DFT results

Within r2SCAN, a W substitutional on Mo (W_Mo) (site 3 of 3) in Mo3Rh5 (Amm2, No. 38) (substitution level 1/12) is found to have a substitution energy E_sub of 0.05 eV.
A S substitutional on O (S_O) in ruthenia (Pa-3, No. 205) (substitution level 1/32) was studied in r²SCAN+rVV10, where its substitution energy E_sub equals 2.55 eV.
Within r²SCAN+rVV10, Co substituting for Ag in φ-AgIn2 (I4/mcm) (1 in 8) is found to have a substitution energy E_sub of 0.62 eV.
A Si substitutional on P (Si_P) in lacroixite (AlFNaO4P) (substitution level 1/4) was studied in r²SCAN+rVV10, where its substitution energy E_sub equals 1.50 eV.
Within LDA, a Zn substitutional on Ti (Zn_Ti) in L21 AlCu2Ti (substitution level 1/8) (remark: doubtful: it includes the strain energy of another functional's geometry) is found to have a substitution energy E_sub of 1.05 eV.
Ag substituting for Ni (next to 2 In, 8 Ni and 2 Ta) in TaNi6In (P4/mmm) (1 in 24) was studied in PBEsol, where its substitution energy E_sub equals 1.25 eV.
Within PET-OMat-S (machine-learned potential), a Pt substitutional on Pd (Pt_Pd) in PPdRu (F-43m, No. 216) (substitution level 1/8) is found to have a substitution energy E_sub of 0.01 eV.
Cu substituting for Pd in Pd4NiAlP (P4/mmm) (1 in 16) was studied in PBEsol, where its substitution energy E_sub equals 0.82 eV.
Within HSE06, Au substituting for Ti in D022 TiAl3 (I4/mmm) (1 in 9) is found to have a substitution energy E_sub of 1.67 eV.
An Ag substitutional on Mg (Ag_Mg) in AsMgPt5 (P4/mmm, No. 123) (substitution level 1/4) was studied in PET-OMAD-S (machine-learned potential), where its substitution energy E_sub equals 2.74 eV.
A Ni substitutional on Co (Ni_Co) (12-fold site) in Co7Ge3Si3Ti4 (R3m, No. 160) (substitution level 1/14) was studied in BEEF-vdW (remark: doubtful: it includes the strain energy of another functional's geometry), where its substitution energy E_sub equals 0.08 eV.
A Sb substitutional on Se (Sb_Se) (next to 1 In) in InSe3Y (P3m1, No. 156) (substitution level 1/27) was studied in LDA (remark: doubtful: it includes the strain energy of another functional's geometry), where its substitution energy E_sub equals 2.60 eV.
Within r2SCAN, W substituting for Hf (14-fold site) in Hf6BGe2 (P31m) (1 in 18) is found to have a substitution energy E_sub of 0.42 eV.
Within r2SCAN, Ni substituting for Al (11-fold site) in Fe5Al8 (I-43m) (1 in 16) is found to have a substitution energy E_sub of -0.43 eV.
Within HSE06+D3(BJ), a Sb substitutional on Se (Sb_Se) in 2H-tantalum(IV) selenide (P63/mmc, No. 194) (substitution level 1/16) (remark: doubtful: the cells may differ in a second way, such as a distortion that only some of them made, so their differences needn't come from the stated change) is found to have a substitution energy E_sub of 2.11 eV.
A Re substitutional on Cu (Re_Cu) in stannite CZGeSe (I-42m, No. 121) (substitution level 1/8) was studied in MACE-MPA-0+D3(BJ) (machine-learned potential), where its substitution energy E_sub equals 3.19 eV.
Within HSE06, a Se substitutional on Te (Se_Te) (site 2 of 2) in Cd5S4Te2Zn (P3m1, No. 156) (substitution level 1/8) (remark: doubtful: it includes the strain energy of another functional's geometry) is found to have a substitution energy E_sub of -0.58 eV.
A N substitutional on O (N_O) in Br4MoO (I4, No. 79) (substitution level 1/5) was studied in r2SCAN (remark: doubtful: it includes the strain energy of another functional's geometry), where its substitution energy E_sub equals 3.75 eV.
A Ga substitutional on Sn (Ga_Sn) (site 2 of 4) in Ge3Si2Sn2 (Cm, No. 8) (substitution level 1/12) was studied in PET-OMAD-S (machine-learned potential), where its substitution energy E_sub equals -0.19 eV.
Within HSE06, a Zn substitutional on Sn (Zn_Sn) in IrSn2 (Fm-3m, No. 225) (substitution level 1/16) (remark: doubtful: it includes the strain energy of another functional's geometry) is found to have a substitution energy E_sub of 0.53 eV.
A Sr substitutional on Ba (Sr_Ba) (10-fold site) in Ba2Bi2Ge (C2/m, No. 12) (substitution level 1/12) was studied in PET-MAD-S 1.6 (machine-learned potential), where its substitution energy E_sub equals 0.41 eV.
An O substitutional on N (O_N) in KN2Ta (I-42d, No. 122) (substitution level 1/16) was studied in LDA (remark: doubtful: it includes the strain energy of another functional's geometry), where its substitution energy E_sub equals -1.12 eV.
A Zn substitutional on Si (Zn_Si) in gamma-dimagnesium silicate (substitution level 1/8) was studied in PBEsol, where its substitution energy E_sub equals 8.60 eV.
Br substituting for Te in WMo3Se6Te2 (Pmm2) (1 in 4) was studied in r²SCAN+D3(BJ), where its substitution energy E_sub equals 0.40 eV.